First-principles data

[LAK] CoPS3 (space group C2/m) (remark: doubtful: it includes the strain energy of another functional's geometry): formation energy = -0.3 eV/atom
[r2SCAN+D3(BJ)] Ti3PtS6Se2 (space group P3m1): formation energy = -1.2 eV/atom
[SevenNet-0 (machine-learned potential)] calcium zinc oxide (CaZn2O3) (space group Immm): formation energy = -1.9 eV/atom
[DFT (LDA)] HfPdMn intermetallic (space group I4mm) (remark: doubtful: it includes the strain energy of another functional's geometry): formation energy = -0.2 eV/atom
[SCAN] Ba2Sc2P2O (space group I4/mmm) (remark: doubtful: it includes the strain energy of another functional's geometry): formation energy = -1.9 eV/atom
[DFT-r2SCAN] tialite (Al2TiO5): formation energy = -3.3 eV/atom; vs measured: formation enthalpy = -2607 kJ/mol, or -3.3775 eV/atom (298 K)
[RPA@r2SCAN] CoAsS (space group Pmn21): formation energy = -0.5 eV/atom
[DFT-r2SCAN] Ta5W4Co intermetallic (space group P4/mmm): formation energy = -0.1 eV/atom
[DFT-r2SCAN] TiAu4Zn3 (space group I41/amd) (remark: doubtful: it includes the strain energy of another functional's geometry): formation energy = -0.3 eV/atom
[BEEF-vdW] HfTiNi2Cu2In2 (space group I-4) (remark: doubtful: it includes the strain energy of another functional's geometry): formation energy = -0.1 eV/atom
[PET-MAD-S 1.6 (machine-learned potential)] Zn6SnSiNF (space group F-43m): formation energy = 0.2 eV/atom
[DFT-PBEsol] indium manganese tin sulfide (In2MnSn2S6) (space group C2/m): formation energy = -0.5 eV/atom
[PET-OMat-S (machine-learned potential)] yttrium indium gallium nitride (Y4InGaN2) (space group P-6m2): formation energy = -1.1 eV/atom
[DFT-PBEsol] LaVS4 (space group I41/a): formation energy = -1.2 eV/atom
[WC] Pb6HgSTe6 (space group R3m) (remark: doubtful: it includes the strain energy of another functional's geometry): formation energy = -0.4 eV/atom
[DFT-PBEsol] zinc indium aluminum oxide (Zn2In3AlO8) (space group R-3m): formation energy = -1.8 eV/atom
[PET-MAD-S 1.6 (machine-learned potential)] Hf3Si5Ge (space group C2): formation energy = -0.4 eV/atom
[optB86b-vdW] VRh7 intermetallic (space group P-6m2) (remark: doubtful: it includes the strain energy of another functional's geometry): formation energy = -0.2 eV/atom
[MS-B86bl] ScNb4Fe5 intermetallic (space group P4/mmm): formation energy = -0.1 eV/atom
[BEEF-vdW] LaBi2O4I (space group P4/mmm): formation energy = -2.0 eV/atom
[DFT-r2SCAN] Sb2AsTe (space group C2/m): formation energy = 0.1 eV/atom
[DFT-PBEsol] In3GaP2Sb2 (space group Cm): formation energy = -0.1 eV/atom
[DFT-PBEsol] scandium bismuth sulfide (Sc3BiS2) (space group Immm): formation energy = -1.5 eV/atom
[DFT-PBEsol] strontium tin sulfide (Sr2SnS3) (space group C2/c): formation energy = -1.6 eV/atom
[DFT-PBEsol] AlAg3Cu4 (space group Pmm2): formation energy = 0.0 eV/atom
[DFT-r2SCAN] CdMg2ZnTe4 (space group Pmm2): formation energy = -0.8 eV/atom
[PET-OMat-S (machine-learned potential)] lead cadmium tin selenide (PbCdSn2Se4) (space group Imma): formation energy = -0.5 eV/atom
[r2SCAN+SOC] MgYAg2 intermetallic (space group P4/mmm) (remark: doubtful: it includes the strain energy of another functional's geometry): formation energy = -0.3 eV/atom
[DFT-PBEsol] BaMn2PSb (space group I4mm), spins ferromagnetic: formation energy = -0.5 eV/atom
[SCAN] Hf3Pt intermetallic (space group Pm-3n) (remark: doubtful: it includes the strain energy of another functional's geometry): formation energy = -0.7 eV/atom
[SCAN] magnesium iridium copper oxide (Mg2IrCuO6) (space group R3) (remark: doubtful: it includes the strain energy of another functional's geometry): formation energy = -1.6 eV/atom
[SCAN] B4N3P (space group Amm2) (remark: doubtful: it includes the strain energy of another functional's geometry): formation energy = -0.6 eV/atom